Calculated properties

At the PBE0-D3(BJ)/SMD//B3LYP-D4 level, the aqueous cleavage of the Al-N bond of AlCl2(H2O)-NH2 (a cluster model of AlN) by HCl (3 further explicit waters, etchant at 1 mol/L, its parts already together, a path on which the metal first binds the new group) (remark: this method missed its lab check; the metal has fewer neighbors than in many solids, so may react far more easily than its film; the metal may hold too few waters; ωB97M-V's barriers on metals are below measured ones) shows a Δ‡G at 25 °C (greatest increase from the reactants or any preceding local minimum) of 84.4 kJ/mol and a log10 of the pseudo-first-order Eyring rate constant per bond in s⁻¹ at 25 °C and 1 mol/L preassociated etchant of -2.0.